Formula  Symmetry  Functional  Remark  Result
RhAsTe  Pca21  PBEsol  doubtful  orientationally averaged electronic relative permittivity εr,∞ 24.84; mean κ_lat (T = 300 K) 18.46 W/m·K; mean κ_lat of the monoisotopic crystal at T = 300 K 19.18 W/m·K; orientationally averaged refractive index in the long-wavelength limit 4.984
AlPTeSe₃  P1  LDA  doubtful  orientationally averaged electronic relative permittivity εr,∞ 7.596; orientationally averaged refractive index in the long-wavelength limit 2.756
GaAuHf  F4̄3m  PBEsol  doubtful  orientationally averaged electronic relative permittivity εr,∞ 20.72; orientationally averaged refractive index in the long-wavelength limit 4.552
Ta₂GaAlCa₂O₁₀  C2  EV93  -  orientationally averaged electronic relative permittivity εr,∞ 3.870; orientationally averaged refractive index in the long-wavelength limit 1.967